{"compound": "wolframite-type GaTaO4", "space_group": "P2/c", "system": "Br substituting for O (next to 2 Ga and 1 Ta), 1 in 16", "method": "DFT-r2SCAN", "remark": "doubtful: a missing or small moment may come from starting with too little spin, or none", "substitution energy [eV]": 6.63}
{"compound": "chalcopyrite copper gallium ditelluride", "system": "molybdenum atom occupying a gallium lattice site (Mo_Ga), 1 of 10 replaced", "method": "MACE-MPA-0 (machine-learned potential)", "substitution energy [eV]": 2.46}
{"compound": "Ba3PAs", "space_group": "Cmmm", "system": "selenium atom occupying an arsenic lattice site (Se_As) (4-fold site), 1 of 6 replaced", "method": "SOGGA", "remark": "doubtful: it includes the strain energy of another functional's geometry", "substitution energy [eV]": -1.36}
{"compound": "Sr3Cd2P4", "space_group": "C2/m", "system": "carbon atom occupying a phosphorus lattice site (C_P) (8-fold site), 1 of 16 replaced", "method": "DFT-HSE06", "remark": "doubtful: it includes the strain energy of another functional's geometry", "substitution energy [eV]": 3.92}
{"compound": "B2 ruthenium monoaluminide", "space_group": "Pm-3m", "system": "manganese atom occupying an aluminum lattice site (Mn_Al), 1 of 16 replaced", "method": "DFT-r2SCAN", "substitution energy [eV]": 0.93}
{"compound": "Zr3FeN", "space_group": "Cmcm", "system": "cobalt atom occupying an iron lattice site (Co_Fe), 1 of 6 replaced", "method": "DFT-r2SCAN", "remark": "doubtful: the cells may be in different spin or electronic states, so their differences needn't come from the stated change", "substitution energy [eV]": -1.39}
{"compound": "Pt3B2", "space_group": "R-3c", "system": "gallium atom occupying a boron lattice site (Ga_B), 1 of 16 replaced", "method": "PET-OMAD-S (machine-learned potential)", "substitution energy [eV]": 0.21}
{"compound": "Ca2Ni4AlSi3", "space_group": "C222", "system": "lead atom occupying a silicon lattice site (Pb_Si) (4-fold site), 1 of 9 replaced", "method": "r²SCAN+SOC", "substitution energy [eV]": 1.41}